Calculated properties

Within r2SCAN meta-GGA, an In atom (bonded to 5 O at 2.11 to 2.15 Å) in low-density amorphous structure of InGaZnO$_4$ at 5.53 grams per cubic centimetre (no defects, quench #6) (remark: such values missed their lab check, which had only other elements; a learned potential made the glass) is found to have a C_Q (e²qQ/h) of ¹¹⁵In of 188 MHz and a quadrupolar asymmetry of 0.64. The reaction Ru(PhEt)(Et-chd) → Ru(PhEt)* + Et-chd* (Ru(PhEt)(Et-chd) = (1-ethyl-1,4-cyclohexadiene)(ethylbenzene)ruthenium) on clean (100) surface of TiN (A = 1.16 nm², P = 10 Pa) was studied in transition-state theory on rev-vdW-DF2//r2SCAN+rVV10 (remark: this method missed its lab check on sticking probabilities; a lower path may exist; a lower, reacted state exists; crowded by its periodic images; other bonds change too; the saddle may be that of another motion), where its Arrhenius E$_a$ of the reaction from the adsorbed state at 250 °C equals 1.39 eV, its base-10 logarithm of the unimolecular rate constant from the adsorbed state in s⁻¹ at 250 °C equals -0.4, its base-10 logarithm of the reverse rate coefficient in s⁻¹ at 250 °C equals -9.4 and its log10 of the reaction probability per impingement at T = 250 °C equals -9.6. Within LAK ΔSCF on r2SCAN geometries, an O atom (neighbours Ga at 1.85 Å (which has 4 O), Zn at 2.00 Å (4 O), Zn at 2.03 Å (3 O), In at 2.32 Å (5 O); 2.37 Å from the defect) at an O vacancy holding one H (charge -1; as H on metal; the missing O was bonded to 2 Ga and 2 Zn; nearest metals Ga at 1.8 Å, Ga at 2.2 Å, Zn at 2.4 Å, Zn at 2.6 Å and Zn at 2.9 Å) in amorphous phase of In-Ga-Zn-O with 1:3:6 cation stoichiometry (remark: not checked against measurements; a learned potential made the glass; metals trap two of the electrons, and in HSE06 such forms are almost never as stable as charge +1; without the cell's charged background, about 0.2 eV higher per unit of positive charge) is found to have an O 1s core-level binding energy shift relative to the O average in the defect-free film of -0.07 eV. Within rev-vdW-DF2//r2SCAN+rVV10, SiHCl3 adsorbed on amorphous Al2O3 with 7.2 OH per nm² (1.11 nm² cell) (remark: not checked against measurements; includes a surface proton's move; one patch of a glass that a learned potential made; the slab has a lower form) is found to have an energy change on adsorption of the intact molecule (negative if bound) of -0.85 eV. the gas-phase reaction Ru(C2H5)Cp(CO)2 → Ru(C2H5)Cp(CO) + CO was studied in RPBE//PBE0-D3(BJ) (remark: the same calculation in ωB97M-V missed its lab check), where its enthalpy of reaction at 298 K equals 146.0 kJ/mol. The reaction AsH3(g) → AsH2* + H* (dissociative adsorption) at two neighbouring atoms of a step's edge (bare Si and bare Si) on otherwise H-covered Si(001)-2×1 with unrebonded SB steps (4.73 nm² cell) was studied in r2SCAN+rVV10 (remark: not checked against measurements), where its adsorption energy before reaction, E(adsorbed) − E(separated) equals -0.63 eV and its reaction energy from separated reactants to product equals -2.58 eV. TaRh$_2$ (Pnma, orthorhombic) (at the r2SCAN equilibrium geometry, lattice constants ordered b < a < c) was studied in r2SCAN meta-GGA, where its Sharvin conductance per unit area through the (001) plane equals 0.377 ×10¹⁵ S/m², its Sharvin conductance per unit area through the (100) plane equals 0.270 ×10¹⁵ S/m², its Sharvin conductance per unit area through the (010) plane equals 0.311 ×10¹⁵ S/m², its Sharvin conductance per unit area through the (110) plane equals 0.291 ×10¹⁵ S/m², its Sharvin conductance per unit area through the (101) plane equals 0.301 ×10¹⁵ S/m² and its Sharvin conductance per unit area through the (011) plane equals 0.319 ×10¹⁵ S/m². The reaction HfCl4 → HfCl3* + Cl* at a full inhibitor layer of 3-hexyne (bound by hexyne + H* → C6H11*; 2.5 per nm²) on amorphous HfO$_2$ with 6.7 OH/nm² (simulation cell cross-section 1.19 nm²) was studied in rev-vdW-DF2//r2SCAN+rVV10 (remark: not checked against measurements; a lower path may exist; includes a rearrangement of the surface; one patch of a glass that a learned potential made; the top may be a constrained point on the way into the layer), where its apparent barrier (transition state vs. separated reactants) equals 0.27 eV and its transition-state energy difference between the inhibited and uninhibited surfaces (inhibited − uninhibited, each at its best site) equals 2.03 eV. Within r2SCAN+rVV10, Ti(OiPr)4 adsorbed on fluorinated β-Ga2O3(010), with 2.9 terminal F and 8.7 bridging F per nm² (coverage 0.49 per nm², intact) (remark: the surface is metastable, as it has a lower form) is found to have a surface distortion energy of 1.57 eV, a ΔE$_{def}$ of the adsorbate of 1.37 eV, an adsorbate-surface interaction energy relative to the deformed fragments of -6.42 eV and a ΔE$_c$,nl on adsorption (nonlocal dispersion term) of -1.04 eV. Within rev-vdW-DF2, Al(N(CH3)2) adsorbed on Mo(321) (remark: this method missed its lab check) is found to have a formation energy ΔE$_f$ with respect to solid aluminum and gaseous CH$_4$, NH$_3$ and H$_2$ of -0.79 eV. the aqueous cleavage of the Si-H bond of Si(OSiH3)(SiH3)2-H (a cluster model of silicon's native oxide) by F⁻ (3 further explicit waters, etchant at 1 mol/L, associative path) was studied in ωB97M-V/SMD//B3LYP-D4 (remark: this method missed its lab check), where its relative Gibbs energy of the pre-reactive complex (25 °C, separated reactants as zero) equals 18.7 kJ/mol, its Gibbs energy of the addition intermediate at 25 °C measured from the isolated reactants equals 25.8 kJ/mol, its Gibbs free energy of TS2 (Si–H bond cleavage with H transfer) relative to the separated reactants at 25 °C equals 88.5 kJ/mol and its Gibbs free energy of the product complex relative to the separated reactants at 25 °C equals -48.4 kJ/mol. F interstitial in amorphous Ga-Zn-O (Ga:Zn = 1:5) (fluoride site at q = -1, bond lengths F–Ga 1.89 Å and F–Zn 2.01 Å, E$_F$ at the CBM, referenced to ½F$_2$) was studied in DD-PBE0 (remark: a learned potential made the glass; not checked against measurements; one site in one model), where its ΔE$_f$ (charge -1) equals -4.10 eV.